{"compound": "monoclinic RbScAs₂O₇", "space_group": "P2₁/c", "method": "r2SCAN", "static relative permittivity": 8.5}